DFT results

With DFT (r2SCAN), we obtain for AlB8 (C2/m) an E_compound − E_competing phases of 6 meV per atom and a DOS(E_F) of 0.05 per eV per atom.
With DFT (r2SCAN), we obtain for AlFe2Si (#4) an atomic volume of 11.9 Å^3/atom.
With DFT (r2SCAN), we obtain for Mn2TcB (#62) a magnetization M of 0.00 μB/atom.
With r²SCAN+rVV10, we obtain for SnCu3O4 (#12) a magnetization M of 0.00 μB/atom.